Simulation summary

At the G0W0@ωB97X-D3(BJ)//ωB97X-D3(BJ) level, gaseous V(SiH3)3 (name: tris(silyl)vanadium) (remark: not checked against measurements) shows a vertical ionization energy from occupied level 13 (counted from the HOMO, degenerate levels as one) of 12.9 eV, a vertical ionization energy from occupied level 14 (counted from the HOMO, degenerate levels as one) of 13.4 eV, a vertical ionization energy from occupied level 15 (counted from the HOMO, degenerate levels as one) of 16.4 eV, a vertical ionization energy from occupied level 16 (counted from the HOMO, degenerate levels as one) of 17.5 eV and a vertical ionization energy from occupied level 17 (counted from the HOMO, degenerate levels as one) of 18.2 eV.
According to harmonic transition-state theory on RPBE//rev-vdW-DF2, Rh(CH2CHCH2)(CO)2* → Rh(CH2CHCH)(CO)2* + H* on Al/Rh-terminated RhAl(110) with 2.0 preadsorbed CH2CHCH2 per nm² (in-plane cell area 1.01 nm²) (remark: may be too fast, as any rise to the separated fragments isn't counted) has a 200 °C forward rate constant, log10(k/s⁻¹) of 3.8, a 300 °C forward rate constant, log10(k/s⁻¹) of 5.5, a 400 °C forward rate constant, log10(k/s⁻¹) of 6.7 and a log10 of the reactive sticking coefficient at 300 °C, neglecting site blocking by the layer of -8.5.
According to HSE06 ΔSCF on r2SCAN+rVV10 geometries, a Ti atom (in C6H18N3Ti; bonded to 3 N, and to Ge of the surface) of the adsorbed product of the step Ti(NMe2)4 → Ti(NMe2)3* + NMe2* on bare Ge(100), with buckled dimers (p(2×2)) (coverage 0.78 per nm²) (remark: not checked against measurements; the product may have lower forms; less sure, as electrons probably drifted into a level that the hole pulls down; less sure for a transition metal in a compound) has a core-level Ti 2p3/2 binding-energy shift (relative to Ti bonded to 4 N in gaseous Ti(NMe2)4) of -0.36 eV.
According to r2SCAN-D4//ωB97X-D3(BJ), the pre-reactive complex for gas-phase ligand exchange between AlHF2 and BH3 to form AlH2F and BH2F (2S+1 = 1) (remark: not checked against measurements) has an enthalpy change from the free reactants at 298 K of -166.6 kJ/mol.
According to HSE06 on r2SCAN geometries, a Ga atom (bonded to 5 O; 3.71 Å from the defect) at an O vacancy (charge +2; the missing O was bonded to 2 In and 2 Ga; nearest metals In at 2.0 Å, Ga at 2.3 Å, Ga at 2.4 Å, In at 2.5 Å and In at 3.5 Å) in non-crystalline In-Ga oxide of metal composition In:Ga = 1:2 (remark: such values missed their lab check; a learned potential made the glass) has a C_Q(⁷¹Ga) of -12.3 MHz.
At the harmonic transition-state theory on optB88-vdW//rev-vdW-DF2 level, the reaction Ru(acac)2(CO)2* → Ru(CH3C(O)CHC(CH2)O)(acac)(CO)2* + H* on Ru(10-15) precovered with 1.2 acac per nm² (1.69 nm² cell, acac: acetylacetonate) (remark: the same calculation in rev-vdW-DF2 missed its lab check on clean surfaces' barriers; may be too fast, as any rise to the separated fragments isn't counted) shows a 200 °C forward rate constant, log10(k/s⁻¹) of 10.4, a 300 °C forward rate constant, log10(k/s⁻¹) of 10.7 and a 400 °C forward rate constant, log10(k/s⁻¹) of 11.0.
At the HSE06 level, a W_i center in Ga3AlP4 in P-43m, No. 215 (ordered alloy) (remark: a lower state may be missing; spin-orbit coupling matters here, and is left out; less sure for a partly filled d or f shell; this method missed its lab check) shows an E(+/2+) - E_VBM of 0.59 eV, an E_CBM - E(+/2+) of 1.70 eV, an E(0/+) - E_VBM of 1.16 eV and an E_CBM - E(0/+) of 1.12 eV.
According to r2SCAN, H_i in a-Ga-Sn-O (Ga:Sn = 1:1) (q = -1, O–H group with O–Sn = 2.14, 2.22 Å and H···O = 1.65 Å to the next O) (remark: a learned potential made the glass; this method's wavenumbers just missed their lab check) has a harmonic ν(O-H) of 2844 cm^-1, a d(O–H) of 1.011 angstrom and a net Bader charge of H of 0.61 e.
According to DD-PBE0 on HSE06 geometries, a Se_O center in m-ZrO2 (charge -1, spin 1/2, on the O site with 3 Zr at a mean 2.09 Å, about C1 symmetry, nucleus: O with 4 Zr at 2.14 to 2.28 Å, 2.14 Å from the atom with the most spin) has an isotropic part of the ¹⁷O hyperfine tensor of 1.71 MHz, an electron–nuclear dipolar coupling constant T for ¹⁷O (A∥ = A_iso + 2T) of -6.03 MHz, a ¹⁷O NQCC of -0.42 MHz and a spin-up minus spin-down electron count in the atom's Voronoi cell of 0.067 electrons.
According to r2SCAN, an O atom (bonded to 3 In; 3.69 Å from the defect) at an O vacancy with one H 4.1 Å away (charge -1; as H on metal; the missing O was bonded to 3 In and 1 Ga; the metals nearest to the vacant site are In at 1.6 Å, In at 1.7 Å, In at 2.5 Å, In at 3.3 Å and In at 3.4 Å) in amorphous 4:1:1 indium-gallium-zinc oxide (remark: not checked against measurements; a learned potential made the glass; it may ionize in a larger cell; metals trap two of the electrons, and in HSE06 such forms are almost never as stable as charge +1; without the cell's charged background, about 0.2 eV higher per unit of positive charge; with the core hole its sign may differ) has a ΔE_B(O 1s, initial state) with respect to the pristine-film O average of -0.65 eV and an O 1s binding energy shift in the initial-state approximation, relative to the same atom without the defect of -0.22 eV.
At the RPBE level, interfacial Ag in the Mo(110)/N-TaN(0001) coincidence interface (N-terminated TaN, WC structure type) (1.05 nm² of interface per solute atom, surface cell ratio 15:14, relative rotation 0.4°, residual TaN strain 1.4% / -0.7%) (remark: the same calculation in r2SCAN missed its lab check; an idealized interface, with no sites tried inside the TaN; the fracture surfaces are metastable) shows a Rice-Wang change in work of separation per solute atom, solute on the TaN fracture surface (negative if embrittling) of -0.72 eV.
At the r2SCAN on HSE06 geometries level, the Y_Hf–W_Hf complex in monoclinic HfO2 in P2_1/c, No. 14 (charge 0, spin 1/2, about C1 symmetry, nucleus: O with 1 W at 2.11 Å and 3 Hf at 2.17 to 2.27 Å, 2.11 Å from the atom with the most spin) (remark: in a test radical the isotropic part was over 25% off the all-electron value) shows an isotropic part of the ¹⁷O hyperfine tensor of -4.84 MHz and an electron–nuclear dipolar coupling constant T for ¹⁷O (A∥ = A_iso + 2T) of -4.90 MHz.
At the r2SCAN ΔSCF level, a Ti atom (bonded to 3 N at 2.07 to 2.13 Å and 2 O at 2.13 to 2.20 Å; 2.1 Å from the defect's centre; in the electrode's outer plane that the polarization points towards) at an O vacancy (1.5 Å outside the electrode's outer plane that the polarization points towards) in a stack of orthorhombic-phase Hf0.5Zr0.5O2 with TiN(111) top and bottom electrodes and 5.6 O atoms added per nm² (remark: atoms' shifts narrowly missed their lab check; one small model of the interface; the oxide has a head-to-head domain wall; includes a wider rearrangement of the stack; atoms move off their sites) shows a Ti 2p CLS vs. the same atom with the defect absent of -0.28 eV.
At the r2SCAN+rVV10 on rev-vdW-DF2 geometries level, an ordered monolayer of the amine C4H11N (R-NH2 → RNH2*, R = butyl) on pristine (110) face of RuO2 (molecular coverage 3.4 nm⁻², 2 per periodic cell) (remark: not checked against measurements; r2SCAN+rVV10's magnetism here may be an artefact; without spin, though the layer may be magnetic) shows a SAM formation energy per molecule vs the unfunctionalized surface and gas-phase precursor (negative if exothermic) of -2.28 eV.
At the HISS + transition-state theory with a kT/h prefactor level, a Si dangling bond (backed by three Si) near the interface of HfO2 on Si(001) (0.7 Å into the Si from interface 2, the lower (001) face of Si against HfO2, total charge 0, reaction: Si-Cl + H2O → Si-OH + HCl) (remark: one path at one site in one model; an end point may not be fully relaxed; not checked against measurements) shows a log₁₀ of the forward reaction rate (s⁻¹) including zero-point energy at 125 °C of 0.5 and a log₁₀ of the forward reaction rate (s⁻¹) including zero-point energy at 400 °C of 5.8.
At the PBEsol on r2SCAN geometries level, solute Mn atoms in ZrB2 in P6/mmm, No. 191 (chemical potentials bounded by the elemental phases or spontaneous vacancy formation, competing compounds not considered) (remark: not checked against measurements; may not be converged with the cell's size; this route is in doubt) shows an equilibrium E_a for interstitial diffusion from the ground-state site, Zr-rich of 5.76 eV and an equilibrium E_a for interstitial diffusion from the ground-state site, B-rich of 8.63 eV.
At the RPBE on rescaled r2SCAN geometries level, a free-standing 1.12 nm thick (111) film of RuAl in Pm-3m (13 atomic layers, both faces Al-terminated, with 6.5 F atoms/nm² adsorbed in an ordered layer on the top face) shows a density of states at the Fermi energy per conductor atom of 1.00 states/(eV atom).
According to rev-vdW-DF2, atomic H adsorbed on Al/Ni-terminated NiAl(110) precovered with 3.0 Me-amd per nm² (1.64 nm² cell, Me-amd: N,N'-dimethylacetamidinate) (remark: this method missed its lab check on clean surfaces) has a formation energy w.r.t. H2 gas of -0.42 eV.
According to r2SCAN, Re on Ga's site in β-Ga2O3 in C2/m (charge +4, on the Ga site with 4 O at 1.84 to 1.87 Å) has a ⟨q_Bader⟩ over 2 O atoms at 1.7 Å from the defect centre of -0.91 e, a ⟨q_Bader⟩ over 2 O atoms at 1.8 Å from the defect centre of -1.04 e, a Bader partial charge q on one oxygen atom lying 2.3 Å from the defect center of -1.26 e, a Bader partial charge q on one oxygen atom lying 2.4 Å from the defect center of -1.26 e, a ⟨q_Bader⟩ over 2 Ga atoms at 3.0 Å from the defect centre of 1.99 e and a ⟨q_Bader⟩ over 2 O atoms at 3.3 Å from the defect centre of -1.29 e.
According to r2SCAN+rVV10, perovskite-type SrZrO3 co-doped on the Zr sublattice with 1 Mg and 2 Nb per 8 formula units (most stable of the configurations tested, unstressed P-1 structure) (remark: not checked against measurements) has a mean Zr–X distance (X = bonded atom) of 2.090 angstrom, a d_min of Zr bonds of 2.059 angstrom, a Zr-site ECoN of 6, a Δr_max(Zr) from the ideal site of 0.00 angstrom and a Δr_max(O) from the ideal site of 0.52 angstrom.
At the HSE06-D3(BJ)//r2SCAN+rVV10 level, the reaction O-H* + Ta(NtBu)(NEtMe)3 → O-Ta(NtBu)(NEtMe)2* + HNEtMe (first ligand exchange) on (101) surface of α-cristobalite SiO2 with 4.9 Q³ silanols per nm² (in-plane supercell area of 1.63 nm²) (remark: r2SCAN+rVV10 missed its lab check on barriers; no saddle was found; the barrier from the intact adsorbed state is unknown) shows an overall barrier height including desorption, max(E_j − E_i) over all states i and later states j of 0.36 eV.
According to PBEsol ΔSCF on r2SCAN+rVV10 geometries, a surface Si atom (bonded to 3 Ge, and to C of the adsorbate; 0.4 Å below the adsorbate-free surface's top heavy atom) beside reacted InMe3 (split into CH3In (on Ge and Si), CH3 (on Ge) and CH3 (on Si)) on clean, dimerized Si0.5Ge0.5(100) with p(2x2) dimer buckling (adsorbate coverage of 0.82 per nm²) (remark: its lab check passed, but had no case like this; one random arrangement of the alloy; other products may be lower) has an E_B(Si 2p3/2) (adsorbate-free surface E_vac = 0, calibrated to one experimental line) of 104.39 eV and a Si 2p3/2 core-level shift with respect to the substrate line of 0.10 eV.
At the HSE06 level, the Zn_Ga–B_Ga complex in GaN (charge 0, spin 1/2, about C1 symmetry, nucleus: Ga with 4 N at 1.92 to 1.94 Å, 1.93 Å from the atom with the most spin) shows a nuclear quadrupole coupling constant (NQCC) of gallium-69 of 10.9 MHz, an EFG asymmetry parameter η of 0.59, a spin-up minus spin-down electron count in the atom's Voronoi cell of -0.004 electrons, a site-projected net spin of s character (PAW sphere) of -0.006 electrons, a l = 1 component of the spin population in the atom's PAW sphere of -0.011 electrons and a d-projected spin magnetization within the atom's PAW sphere of 0.010 electrons.
At the r2SCAN molecular dynamics level, one impact of a neutral 50 eV Ar atom on bare TiN(100) (incident at 55° from the normal, on a line that passes 1.00 Å from N at the top and 0.68 Å from Ti 0.2 Å below the top, slab at 0 K, depths below the host's highest atom, negative above it) (remark: one trajectory, not a mean) shows a kinetic energy of the projectile at t = 0.8 fs of 50.02 eV, a kinetic energy of the projectile at t = 5 fs of 50.02 eV, a kinetic energy of the projectile at t = 9.2 fs of 49.99 eV, a kinetic energy of the projectile at t = 13.4 fs of 49.93 eV, a kinetic energy of the projectile at t = 17.6 fs of 49.78 eV and a kinetic energy of the projectile at t = 21.8 fs of 49.12 eV.